Simulation summary

Formula	Symmetry	Case	Theory	Remark	Result
monoclinic HfV₃O₈	C2/m, no. 12	-	revTPSS	-	total magnetic moment per atom 0.25 μB per atom
triclinic AlS₂	P1̄, no. 2	at the lattice parameters of GaS₂	PET-OMat-S+D3(BJ) (machine-learned potential)	doubtful: it relaxed to a cell whose proportions differ from the given one's by over 8%	G_VRH 14.39 GPa; modulus of elasticity (Hill average) 35.10 GPa; Poisson's ratio (Hill) 0.219
monoclinic Ge₂TiCl₇F	Cm, no. 8	-	rev-vdW-DF2	-	V/N 24.5 Å³/atom
tetragonal Tl₂MnF₄	I4/mmm, no. 139	at the lattice parameters of Cs₂MnF₄	PBEsol+DMFT	-	highest long-lived on-site d-electron moment in the paramagnetic (PM) phase 4.908 μ_B; largest instantaneous d-shell magnetic moment 4.917 μ_B